First-principles data

With r²SCAN+rVV10, we obtain for NH4VHCl2 [Cmcm, #63] a crystallographic density D_x of 2.21 g/cc and a cohesive energy E_c of 3.43 eV per atom.